{"formula": "RuNbO4", "sg": "Cmmm, #65", "case": "ε_biax = +2% in the (001) plane", "xc": "DFT (PBE)", "cell volume per atom [Å³/atom]": 12}